Simulation summary

Fe6 cluster on freestanding monolayer MoS2 with one in 16 top S atoms missing, lowest-energy structure found, unreacted with the surface by PBEsol (remark: the same calculation in r2SCAN+rVV10 missed its lab check; each separated part has a vacancy of its own) => E_b = [n E_adatom/slab − E_cluster/slab − (n − 1) E_slab]/n -0.03 eV, ΔE for detaching one adatom to infinite separation on the surface -0.05 eV
m-zirconium(IV) oxide, C incorporated on the O sublattice adjacent to Cl incorporated on the O sublattice, charge -2, spin 1/2, on the O site with 4 Zr at a mean 2.21 Å and the O site with 3 Zr at a mean 2.09 Å, about C1 symmetry, nucleus: Zr with 7 O at 2.06 to 2.29 Å, 5.55 Å from the atom with the most spin by DD-PBE0 on HSE06 geometries => integrated spin magnetization in the atom's Voronoi volume 0.005 electrons